First-principles data

compound  symmetry  case  method  result
TiSi2  Cmcm  on the lattice of ZrSi2  DFT-LDA  average DOS within approximately ±0.2 eV of the Fermi level 0.357 states/eV per atom
L12 TiAl₃  -  -0.5% strain applied along the [110] axis  GGA-PBEsol  lowest zone-center optical phonon frequency (negative if imaginary) 262.2 cm-1